At the rev-vdW-DF2 level, cyclo[C(CH₃)(SiI₂)CHCHCHCH] adsorbate on Si-terminated ZrSi₂(021), Miller indices for c < a < b (remark: some starts fell apart, so it may be short-lived) shows a shortest bond from adsorbate Si to surface Si of 2.30 angstrom, a shortest I–Zr bond length between adsorbate and surface of 3.24 angstrom, a shortest C–Zr bond length between adsorbate and surface of 2.59 angstrom, a shortest C–Si bond length between adsorbate and surface of 1.96 angstrom, a length of the longest C-C bond within the adsorbed species of 1.56 angstrom and a C–Si bond length in the adsorbate of 1.93 angstrom.
At the DFT-r2SCAN level, Zr_i in amorphous Ta₅₀Si₂₀N₃₀ (starting positions at the largest voids, after relaxation, mean over sites) (remark: this method missed its lab check; a learned potential made the glass; single hops understate the barrier to diffusion) shows an activation energy of the lowest-barrier elementary jump of 2.12 eV and an E_sol at the saddle point of the easiest hop, referenced to bulk Zr of 1.55 eV.
At the HSE06 ΔSCF on r2SCAN geometries level, an O atom (neighbours Ga at 1.86 Å (which has 4 O), In at 2.10 Å (5 O), In at 2.14 Å (6 O)) in amorphous ternary oxide containing indium and gallium in a mole ratio of 2 to 1 (pristine structure from quench run 8) (remark: not checked against measurements; a learned potential made the glass) shows an O 1s XPS binding energy shift vs. the mean over O atoms in the defect-free film of -0.13 eV.
At the transition-state theory with Eckart tunneling on PBE0-D3(BJ)//ωB97X-D3(BJ) level, the gas-phase ligand exchange ReF6 + SiH2Cl2 → ReClF5 + SiH2ClF (remark: not checked against measurements; strong spin-orbit coupling is left out) shows a log10 of the high-pressure-limit rate constant (cm³ molecule⁻¹ s⁻¹) at 100 °C of -30.4, a log10 of the high-pressure-limit rate constant (cm³ molecule⁻¹ s⁻¹) at 200 °C of -27.2, a log10 of the high-pressure-limit rate constant (cm³ molecule⁻¹ s⁻¹) at 300 °C of -25.0 and a log10 of the high-pressure-limit rate constant (cm³ molecule⁻¹ s⁻¹) at 400 °C of -23.5.
At the LAK on r2SCAN geometries level, an O atom (bonded to 3 In and 1 Zn; 3.26 Å from the defect) at an O vacancy holding one H (charge -1; as H on metal; the missing O was bonded to 3 In and 1 Zn; nearest metals Zn at 1.7 Å, In at 1.9 Å, In at 2.7 Å, Zn at 3.1 Å and In at 3.2 Å) in amorphous In-Ga-Zn oxide (In:Ga:Zn = 5:1:6) (remark: such values missed their lab check; a learned potential made the glass; metals trap two of the electrons, and in HSE06 such forms are almost never as stable as charge +1) shows a C_Q (e²qQ/h) of ¹⁷O of -1.64 MHz.
At the RPBE//r2SCAN+rVV10 level, the reaction LaH2* + Cl* → La vacancy + LaH2Cl(g) at a top La atom (originally bonded to 8 Cl) on (10-10) facet of LaCl₃ (surface unit cell of 1.96 nm²) (remark: not checked against measurements) shows an energy to desorb the etch product of 3.45 eV.
According to DFT-r2SCAN, a Zn atom (bonded to 4 O; to 5 O without the defect; 2.03 Å from the defect) at an O vacancy (charge +2; the missing O was bonded to 2 In, 1 Ga and 1 Zn; nearest metals Zn at 2.0 Å, Ga at 2.5 Å, In at 2.6 Å, In at 2.7 Å and Ga at 2.8 Å) in amorphous phase of In-Ga-Zn-O with 2:1:2 cation stoichiometry (remark: such values missed their lab check; a learned potential made the glass; the sign means little, as η is near 1) has a nuclear quadrupole coupling constant C_Q of ⁶⁷Zn of 21.3 MHz and an electric field gradient asymmetry parameter of 0.90.
According to r2SCAN+rVV10, Ti(OiPr)4 adsorbed on chlorinated monoclinic HfO2(-111), with 2.3 terminal Cl and 6.9 bridging Cl per nm² (intact molecule, surface coverage 0.57 nm^-2) (remark: not checked against measurements) has an adsorption energy (negative if bound) of -0.98 eV.